DFT results

WMoSSe3 in Pmc21, sheet, 2 layers | DFT (r2SCAN) (remark: doubtful) | electron affinity (EA) 4.25 eV